{"formula": "BiBa2SbF2", "sg": "P-4m2", "xc": "r²SCAN+rVV10", "formation enthalpy [eV atom⁻¹]": -2.46}
{"formula": "CuAuBi2", "sg": "P-3m1", "xc": "r2SCAN meta-GGA", "formation enthalpy [eV atom⁻¹]": 0.05}
{"formula": "SiOI2", "sg": "C2", "xc": "r²SCAN+rVV10", "formation enthalpy [eV atom⁻¹]": -1.33}
{"formula": "NdBr3", "sg": "Cmcm", "xc": "r²SCAN+rVV10", "formation enthalpy [eV atom⁻¹]": -2.18, "experimental value": "formation enthalpy -873.2 kJ/mol (298.15 K)"}